fcc Ir(100) with a thin melt-quenched TaN overlayer, layer with 44 atoms nm⁻², mean of 2 structures, cell cross-section 118 Å²; r²SCAN (remark: a learned potential made the layer); average interfacial Ir-Ta bond length (added atoms to substrate): 2.80 Å
B2 TiRh; r²SCAN (remark: not checked against measurements; the lattice has imaginary phonons at 295 K in one or more functionals); specific Sharvin conductance, (001) plane: 1.38 ×10¹⁵ S/m²; specific Sharvin conductance, (110) plane: 1.40 ×10¹⁵ S/m²; specific Sharvin conductance, (111) plane: 1.42 ×10¹⁵ S/m²; average Sharvin conductance per unit area over all plane orientations: 1.40 ×10¹⁵ S/m²